amorphous InGaZnO4, O atom (bonded to 3 Ga; 2.52 Å from the defect) at an O vacancy (charge 0; the missing O was bonded to 1 Ga and 2 Zn; nearest metals Ga at 1.5 Å, Zn at 1.5 Å, Zn at 2.2 Å, Ga at 3.2 Å and Ga at 3.6 Å) | HSE06 on r2SCAN geometries (remark: such values missed their lab check; a learned potential made the glass) | C_Q(¹⁷O): 4.10 MHz
amorphous In-Ga-Zn oxide (In:Ga:Zn = 3:1:2), O atom (bonded to 2 In, 1 Ga and 1 Zn; 2.58 Å from the defect) at an O vacancy (charge 0; the missing O was bonded to 2 In, 1 Ga and 1 Zn; nearest metals In at 1.5 Å, In at 1.7 Å, Ga at 2.3 Å, Zn at 2.9 Å and Ga at 3.4 Å) | LAK on r2SCAN geometries (remark: such values missed their lab check; a learned potential made the glass; includes a lasting rearrangement of the glass) | C_Q(¹⁷O): -2.28 MHz